Simulation summary

rhombohedral Ag6As2O6SeS (R3, rhombohedral); HSE06; calculated smallest direct gap: 1.631 eV